Simulation summary

Crystal, Space group, System, Theory, Remark, Result
ScFeSi2, No. 64, -, r²SCAN, -, calculated band gap 0.00 eV
Th2(CN2)N2, I4/mmm, -, r²SCAN, -, distance to the next valence band 1.00 eV
C17H17BrN2, P-1, -, r²SCAN+rVV10 shifted to the HSE06 gap, -, refractive index at long wavelengths 1.80; electronic permittivity 3.22; refractive index at 589 nm 1.84; birefringence at long wavelengths 0.096; birefringence at 589 nm 0.105; Abbe number 25
oxovanadium(V) phosphate, No. 129, -, r²SCAN+rVV10, -, electron effective mass 2.60 electron masses
K2Cr2GeS6, No. 12, -, r²SCAN, -, volume 21.9 Å³ per atom
MgZnV4O10, No. 38, -, r²SCAN+U, -, distance to the next valence band of its spin 0.07 eV
CoPdAs4, No. 10, -, r²SCAN, -, mean interband ε2 from 800 to 2500 nm 18
AgSnSiSe4, No. 82, -, r²SCAN+rVV10, elastically unstable, density 4.78 g/cm³
Sr2SnBiN, No. 123, -, r²SCAN+rVV10, -, bulk modulus 55 GPa
Hf6ZrTi, No. 38, -, r²SCAN, -, interband ε2 (3 eV) 18; interband ε2 (5 eV) 7.3
LaMoN3, No. 11, -, r²SCAN shifted to the HSE06 gap, -, refractive index at 589 nm (at 52° from c) 2.79; refractive index at 589 nm (along b) 2.91; refractive index at 589 nm (at 33° from a) 2.95
Sr2CaAg3Sn4, No. 115, Mössbauer signal from 119Sn nuclei, r²SCAN, -, mean isomer shift against CaSnO3 or SnO2 2.11 mm/s
Ca5Rh3, No. 193, -, r²SCAN, -, interband ε2 (3 eV) 11; interband ε2 (5 eV) 3.3
Zr4GaAlC2, No. 187, -, r²SCAN, -, mean interband ε2 from 800 to 2500 nm 20
Na5NpS5, C2/m, -, r²SCAN, -, mean Bader basin volume (Na) 9.8 Å³; mean Bader basin volume (Np) 18.4 Å³; mean Bader basin volume (S) 37.0 Å³
Cs2TlBiO4, No. 82, -, r²SCAN, -, hole mass (in the ab plane) 1.8 m_e; hole mass (along c) 0.65 m_e